hydroxylated (-111) surface of monoclinic HfO2 with 2.3 terminal and 2.3 bridging OH groups per nm², Hf atom (in Br3Hf; bonded to 3 Br, and to 3 O of the surface) of reacted HfBr4 (split into Br3Hf (on Hf and O) and Br (on Hf)), coverage 0.76 × 10¹⁴ cm⁻² | PBEsol ΔSCF on r2SCAN+rVV10 geometries (remark: its lab check passed, but had no case like this; other products may be lower; less sure for a transition metal in a compound) | Hf 4f7/2 core-level shift with respect to the substrate line 0.78 eV
pristine (0001) facet of β-phase Si3N4, Hf atom (in C9H24HfN3; bonded to 3 N, H and 2 C, and to N of the surface) of the adsorbed product of the step Hf(NEtMe)4 → Hf(NEtMe)3* + NEtMe*, coverage 0.67 × 10¹⁴ cm⁻² | PBEsol ΔSCF on r2SCAN+rVV10 geometries (remark: not checked against measurements; the surface is metastable, as it has a lower form; the product may have lower forms; less sure, as electrons probably drifted into a level that the hole pulls down; less sure for a transition metal in a compound) | shift in Hf 4f7/2 binding energy from that of Hf with 4 N nearest neighbours in Hf(NEtMe)4 vapour 2.49 eV
α-cristobalite SiO2(101) with 4.9 single silanols per nm², Hf atom (in a molecule with no bond to the surface; bonded to 3 N and 5 C) of intact adsorbed HfCp(NMe2)3, coverage 0.61 per nm² | HSE06 ΔSCF on r2SCAN+rVV10 geometries (remark: not checked against measurements; less sure for a transition metal in a compound) | core-level shift (CLS) of Hf 4f7/2 referenced to Hf with 3 N and 5 C bonded neighbors in the isolated HfCp(NMe2)3 molecule 0.76 eV
hydroxylated α-Al2O3(0001) slab carrying 15.3 bridging OH groups per square nanometer of surface, Hf atom (in Cl3Hf; bonded to 3 Cl, and to 3 O of the surface) of the adsorbed product of the step O-H* + HfCl4 → O-HfCl3* + HCl, coverage 0.73 × 10¹⁴ cm⁻² | PBEsol ΔSCF on r2SCAN+rVV10 geometries (remark: not checked against measurements; the product may have lower forms; less sure for a transition metal in a compound) | hafnium 4f7/2 core-electron binding energy shift (ΔCEBE) from Hf bonded to 4 Cl in gaseous HfCl4 -3.22 eV
bare Ir(111), Hf atom (bonded to 4 N, and to 2 Ir of the surface) of intact adsorbed Hf(NMe2)4, coverage 0.98 per nm² | PBEsol ΔSCF on r2SCAN+rVV10 geometries (remark: not checked against measurements; less sure for a transition metal in a compound) | core-level Hf 4f7/2 binding-energy shift (relative to Hf bonded to 4 N in gaseous Hf(NMe2)4, after adding the adsorbate-free surface's work function) 0.60 eV
pristine CoSi2(111) terminated by a complete Si–Co–Si triple layer, Hf atom (bonded to 4 Cl, and to Co and 2 Si of the surface) of intact adsorbed HfCl4, coverage 0.91 × 10¹⁴ cm⁻² | RPBE ΔSCF on r2SCAN+rVV10 geometries (remark: not checked against measurements; at best metastable, as a reacted form is lower; less sure for a transition metal in a compound) | Hf 4f7/2 chemical shift from hafnium bonded to 4 Cl in the free HfCl4 molecule, vacuum-referenced by adding the adsorbate-free surface's work function -2.97 eV
bare RuAl(110), Hf atom (in Cl3Hf; bonded to 3 Cl, and to 2 Ru and Al of the surface) of reacted HfCl4 (split into Cl3Hf (on Al and Ru) and Cl (on Al and Ru)), coverage 1.00 per nm² | r2SCAN ΔSCF on r2SCAN+rVV10 geometries (remark: not checked against measurements; other products may be lower; less sure for a transition metal in a compound) | Hf 4f7/2 chemical shift from hafnium bonded to 4 Cl in the free HfCl4 molecule, vacuum-referenced by adding the adsorbate-free surface's work function -3.97 eV | hafnium 4f7/2 chemical shift (initial-state part, relative to hafnium bonded to 4 Cl in HfCl4 vapour, after adding the work function of the surface without adsorbates) -1.14 eV | core-hole screening part of ΔE_B(Hf 4f7/2) relative to Hf coordinated by 4 Cl in HfCl4(g), with the adsorbate-free work function Φ added -2.83 eV